1. monoclinic Co2Pt3Ni4 in C2/m, no. 12, (001) slab, 11.1 Å thick layer: r2SCAN+rVV10 N(E) within ~0.2 eV of EF 0.933 states/eV per atom, near-EF spin polarization -69.18 %, maximum atom-resolved spin moment 2.156 Bohr magnetons
2. SrInP in P4/nmm: DFT (PBEsol) N(E) within ~0.2 eV of EF 0.266 states/eV per atom